First-principles data

transition-state theory on PBEsol run on a single Co adatom at a B step (with a triangular microfacet) of Rh(111) (remark: the same calculation in r2SCAN+rVV10 missed its lab check on barriers) finished: rate per path of hopping along the step's foot (25 °C) = 32000 s⁻¹, rate per path of hopping along the step's foot (100 °C) = 1.2e+06 s⁻¹, rate per path of hopping along the step's foot (250 °C) = 7.2e+07 s⁻¹, rate per path of hopping along the step's foot (400 °C) = 7e+08 s⁻¹
PBEsol on HSE06 geometries run on HfSiO4 in I41/amd, interstitial H, charge 0, spin 1/2, about C2 symmetry, nucleus: O with 1 Si at 1.64 Å and 2 Hf at 2.14 to 2.21 Å, 2.04 Å from the atom with the most spin, mean of 2 alike (remark: this charge is never the stable one; the sign means little, as η is near 1) finished: quadrupole coupling eQVzz/h of ¹⁷O = -2.52 MHz
DLPNO-CCSD(T)/CBS//B3LYP-D4 plus ωB97M-V/SMD solvation with no outer waters and a literature proton hydration energy run on [ReO3(OH)(H2O)] = [ReO4]⁻ + H2O + H⁺ in water (remark: the same calculation in ωB97M-V/SMD missed its lab check; the method's mean absolute error on like measurements is 4.4 log units) finished: pKa at 25 °C = -9.3
scalar-relativistic MP2 run on isolated neutral Ti–Te atom pair, lowest electronic state found, relative to the separated-atom limit (remark: not checked against measurements; less sure, as one determinant describes the pair poorly) finished: interaction energy (1.3 Å apart) = 51.04 eV, interaction energy (1.4 Å apart) = 33.98 eV
HSE06 on r²SCAN geometries run on amorphous indium gallium zinc oxide with an atomic ratio of In:Ga:Zn = 1:3:6, metal with a share of the trapped electrons at an O vacancy (charge 0) (remark: such values missed their lab check; a learned potential made the glass; some sites include a lasting rearrangement of the glass) finished: size of the quadrupole coupling C_Q of ⁶⁷Zn (mean over 8 sites where that is Zn) = 20.0 MHz, size of the quadrupole coupling C_Q of ⁶⁷Zn (lowest of 8 sites where that is Zn) = 13.5 MHz, size of the quadrupole coupling C_Q of ⁶⁷Zn (highest of 8 sites where that is Zn) = 29.0 MHz, scatter (1σ) of the size of the quadrupole coupling C_Q of ⁶⁷Zn (over 8 sites where that is Zn) = 5.7 MHz
r2SCAN meta-GGA run on wurtzite AlN with Ca on 8.33% of the cation sites and Si on 8.33% of the cation sites, (0001) film at 0% biaxial strain, one quasi-random Al40Ca4Si4N48 cell, single domain (remark: the same calculation in r2SCAN+rVV10 missed its lab check) finished: piezoelectric constant d33,f of a clamped film (along its normal) = 4.41 pm/V
HSE06 ΔSCF on r²SCAN geometries run on amorphous InGaZnO4 quenched at 270 K/ps, metal atom (of those within 4 Å) whose 1s level changes most at interstitial H (charge +1) (remark: not checked against measurements; a learned potential made the glass; without the cell's charged background, about 0.2 eV higher per unit of positive charge; some sites include a lasting rearrangement of the glass) finished: core-level Zn 2p binding-energy shift (relative to its element's mean in the defect-free film, highest of 12 sites where that is Zn) = 1.16 eV, core-level Zn 2p binding-energy shift (relative to its element's mean in the defect-free film, mean over the 4 sites where it's bonded to 3 O) = 0.65 eV, core-level Zn 2p binding-energy shift (relative to its element's mean in the defect-free film, mean over the 7 sites where it's bonded to 4 O) = 0.28 eV
r2SCAN meta-GGA run on amorphous indium gallium zinc oxide with an atomic ratio of In:Ga:Zn = 4:2:3, O atom (bonded to 2 In and 1 Zn; 3.82 Å from the defect) at an O vacancy (charge +2; the missing O was bonded to 1 In, 1 Ga and 2 Zn; nearest metals Zn at 2.1 Å, In at 2.5 Å, Ga at 2.6 Å, Zn at 2.7 Å and Zn at 3.5 Å) (remark: such values missed their lab check; a learned potential made the glass; includes a lasting rearrangement of the glass) finished: quadrupole coupling C_Q of ¹⁷O = 5.27 MHz, field-gradient asymmetry η = 0.58
r²SCAN+rVV10 run on a rearranged form of amorphous SiO2 with OH, after replacing 0.7 OH per nm² by F, 1.45 nm² cell (remark: one patch of a glass that a learned potential made) finished: highest occupied level of the slab's upper half (relative to vacuum) = -8.14 eV, lowest unoccupied level of the slab's upper half (relative to vacuum) = -1.75 eV
r2SCAN meta-GGA run on zincblende AsGa, gallium monovacancy paired with a hydrogen interstitial, charge -2, atom: As with 3 Ga at 2.41 to 2.42 Å, 2.2 Å from the defect finished: Bader charge of As (ground state) = -0.55 e, change in the Bader charge of As (from the perfect crystal) = 0.12 e
rev-vdW-DF2 run on adsorbed CCCHO on Mo(110) (remark: this method missed its lab check) finished: formation energy (against CH4(g), H2O(g) and H2(g)) = 2.25 eV
PBE0-D3(BJ)/SMD//B3LYP-D4 run on reaction of OH⁻(aq) with the silicon nitride model cage Si4(NH)6 that breaks the Si–N bond of Si(OH)-NH at one corner (remaining corners terminated with H), 3 extra explicit H2O, [etchant] = 1 M, associative pathway (remark: this method missed its lab check; the change with temperature is unreliable; ωB97M-V's Si-N barriers are far below those from measured etch rates) finished: log10 of the Eyring rate per bond in s⁻¹ (80 °C, 1 mol/L of etchant) = 3.4
ωB97M-V//PBE0-D3(BJ) run on gas-phase reaction Ge(NMe2)4 + H2O → Ge(NMe2)3(OH) + HNMe2 (remark: not checked against measurements; the barrier from the reactants' complex may be much higher) finished: activation enthalpy at 298 K (one step, from separated reactants) = 69.3 kJ/mol, Gibbs energy of activation at 298 K and 1 bar (one step, from separated reactants) = 115 kJ/mol, Gibbs energy of activation at 500 K and 1 bar (one step, from separated reactants) = 145 kJ/mol, Gibbs energy of activation at 700 K and 1 bar (one step, from separated reactants) = 174 kJ/mol
r2SCAN meta-GGA run on Cl-for-O substitution in amorphous In-Zn oxide with 1 In to every 1 Zn, fourfold oxygen site, In–O bonds of 2.10, 2.14, 2.17 and 2.18 Å before substitution, ε_F at the CBM, ½Cl2 and ½O2 as references (remark: a learned potential made the glass; not checked against measurements; one site in one model) finished: formation energy (charge +1) = 1.43 eV
transition-state theory on ωB97M-V//r²SCAN+rVV10 run on F-covered amorphous HfO2 (6.7 F atoms/nm²), ligand transfer F* + TiCl4 → Cl* + TiFCl3, which hands Cl to a top Hf atom (originally bonded to 5 F and 1 O), 1.19 nm² surface cell (remark: r2SCAN+rVV10 missed its lab check on barriers; a higher saddle may lie on the way; a lower path may exist; much of the barrier may be the way back from a partly reacted state; one patch of a glass that a learned potential made; the barrier may be largely the molecule's release from another site; the products lie above the transition state; the surface is metastable, as it has a lower form) finished: log10 of the rate of crossing the barrier in s⁻¹ (from the gas at 1 Torr, per free site, 250 °C) = 4.3, log10 of the rate of crossing the barrier in s⁻¹ (from the gas at 1 Torr, per free site, 350 °C) = 3.8
r²SCAN-D4//ωB97X-D3(BJ) run on gas-phase dissociation InCl2(SMe) → InCl(SMe) + Cl (remark: not checked against measurements) finished: bond dissociation energy at 0 K = 3.71 eV